Ca2BrCl3 (R-3m)
functional: r²SCAN+rVV10
volume: 29 Å3/atom